DFT results

As on Se's site in free-standing monolayer 2H-MoSe2
functional: r2SCAN+rVV10
remark: a lower bound, as the guest's own compounds aren't counted; not checked against measurements
neutral defect formation energy under Mo-rich conditions, with μ_As referenced to solid As: 0.74 eV
neutral defect formation energy under Se-rich conditions, with μ_As referenced to solid As: 1.76 eV

Ge_Sn point defect in unsupported puckered 2D SnSe
functional: r2SCAN+rVV10
remark: not checked against measurements
formation energy when neutral (from diamond-structure Ge and α-Sn): 0.52 eV

Nb on Mo's site beside N on S's site in free-standing monolayer 2H-MoS2
functional: r2SCAN+rVV10
remark: not checked against measurements
formation energy when neutral (from bcc Nb, N2 gas, bcc Mo and α-S): 1.09 eV

substitutional carbon on the sulfur sublattice of an unsupported 2H-WS2 monolayer at 4% tensile biaxial strain
functional: HSE
remark: not checked against measurements
formation energy when neutral (from graphite and α-S): 3.90 eV

O2 on S's site in free-standing monolayer 1T-ZrS2
functional: rev-vdW-DF2
remark: the same atoms are lower as another defect; not checked against measurements
neutral-defect formation energy versus O2(g) and α-S: -3.94 eV

interstitial Ti inside the layer in free-standing monolayer InSe
functional: r2SCAN+rVV10
remark: the same atoms are lower as another defect; not checked against measurements
formation enthalpy of the neutral defect relative to hcp Ti: 2.02 eV

P substituting for N in free-standing single-layer h-BN
functional: r2SCAN+rVV10
remark: depends on the cell's size; a lower bound, as the guest's own compounds aren't counted; not checked against measurements
charge-neutral formation energy, B-rich limit, P from black phosphorus: 1.48 eV
charge-neutral formation energy, N-rich limit, P from black phosphorus: 4.17 eV

an adatom of H on the S face on free-standing monolayer MoSSe (Janus 2H)
functional: r2SCAN+rVV10
remark: not checked against measurements
formation energy of the neutral defect relative to gas-phase H2: 1.51 eV

H adsorbed on free-standing single-layer GaSe
functional: rev-vdW-DF2
remark: the same atoms are lower as another defect; not checked against measurements
formation energy of the neutral defect relative to gas-phase H2: 1.82 eV

Cu_W in free-standing monolayer 2H-WSe2
functional: r2SCAN+rVV10
remark: not checked against measurements
neutral defect formation energy E_f with respect to fcc copper and bcc tungsten: 4.59 eV

Cu_Mo in free-standing monolayer 2H-MoTe2
functional: rev-vdW-DF2
remark: not checked against measurements
neutral defect formation energy E_f with respect to fcc copper and bcc molybdenum: 3.32 eV

Sb_P in free-standing monolayer phosphorene
functional: r2SCAN+rVV10
remark: not checked against measurements
formation energy when neutral (from solid Sb and black P): 0.43 eV
formation energy when neutral (with P from the monolayer itself and the rest from the elements): 0.53 eV